Formula; Space group; Case; Functional; Remark; Result
LaPt3Se4; Pm-3n; (211) surface; LDA; -; surface energy 0.8 J/m2
PaPt₅Al; P4/mmm; (001) face; r2SCAN; -; work function 4.6 eV
niobium oxytriiodide; C2; -; r2SCAN+rVV10; -; computed band gap 1.0 eV
MgCdZn₂Be₄Te₈; P1; -; derived from a search for surface states (r2SCAN); may differ on a face or cut of like energy; share of the crystal's semilocal gap that the face keeps 98 %
LaAs₂P₃; P2₁/m; -; r2SCAN; -; magnetic moment 0.0 μB/atom
BaPrAlTiO₆; P4mm; -; HSE06; 4f levels left out; "computed least direct gap 3.40 eV; computed band gap with spin-orbit coupling 3.17 eV"
Ti3NbC4; Cmmm; -; r2SCAN; -; "density 5.65 g/cm³; energy above competing phases 1 meV/atom; states at Fermi level 0.23 per eV per atom"
Na₂MgSbBr; P4/nmm; -; HSE06 with spin-orbit coupling; -; computed band gap 1.5 eV
BiAsO₃; I4₁md; -; r2SCAN; -; volume 17 Å³/atom
Ca5Al2; Ibam; (112) surface; r2SCAN; -; work function 3.0 eV
Rb2PbTi2O6; I4/mmm; -; r2SCAN; -; volume 16 Å³/atom
Ca₂WTeO₈; P2/c; -; a fit to the RPA's screening (on r2SCAN's bands); -; inverse range of the screening 1.42 Å⁻¹